DFT results

Compound & Symmetry & System & Functional & Remark & Result \\
\hline
C₁₄H₄Te₁₂ & P1̄ & using the C₁₄H₄Se₁₂ cell parameters & r2SCAN+D3(BJ) & - & density of states N(E) averaged over approximately EF ± 0.4 eV 0.123 states/eV per atom \\
As₃Se₃O & P6₃/m & - & PBEsol & - & atomic volume 21 Å3/atom \\
zinc-blende niobium nitride & F4̄3m & P = 1.5 GPa & HSE06 & - & density of states N(E) averaged over approximately EF ± 0.2 eV 0.565 states/eV per atom; mean Fermi velocity ⟨vF⟩ 4.616 10⁵ m/s \\
U2IrC2 & I4/mmm & - & LDA & - & magnetic moment per atom 0.2 μ_B/atom \\
Sb₃Ga₃N₅As & P3m1 & under biaxial strain of +1% in the (0001) plane & rev-vdW-DF2 & - & density of states N(E) averaged over approximately EF ± 0.4 eV 0.258 states/eV per atom; strain energy 2.216 meV/atom; mean biaxial stress (tension positive) 2.069 GPa \\
silicon ditelluride & Pa3̄ & -1.6% [111] uniaxial strain & PBEsol & - & atomic volume 25 Å3/atom \\
Ba₂PtNi₃ & R3̄m & - & MACE-MPA-0 (machine-learned potential) & - & E_form -0.1 eV/atom \\
AuPd₂Sn₂ & Pmma & - & r2SCAN & - & E_form -0.4 eV/atom \\
GaAlP₂ & P4̄m2 & P = 2 GPa & r2SCAN & - & directionally averaged hole effective mass (harmonic mean) 0.303 mₑ \\
BaPt₂B₂ & I4/mmm & - & r2SCAN & - & atomic volume 18 Å3/atom \\
BaCdSbF & P4/nmm & - & r2SCAN & without LO-TO splitting & ω_max(Γ) 230 cm⁻¹ \\
Fe₄AlSi₃ & P4/mmm & - & HSE06 & - & calculated E_gap 0.0 eV \\
Rb₂LiAuH₆ & I4/mmm & - & r2SCAN & - & calculated E_gap 2.8 eV \\
Ga₃PBiSb & P3m1 & - & PBEsol+D3(BJ) & - & atomic volume 26 Å3/atom \\
Mg2SnCdSe4 & C2/m & on the lattice of Mg2SnZnSe4 & LDA & doubtful: the gap is so narrow that the bands may be crossed or inverted & calculated E_gap 0.1 eV \\
Na₂BeGeAs₂ & P3m1 & - & LDA & - & elastic tensor component C13 14.33 GPa; elastic tensor component C33 57.93 GPa; elastic tensor component C44 9.22 GPa; median photon energy hν for optical transitions 3.160 eV; Poisson's ratio νH in the Hill approximation 0.274 \\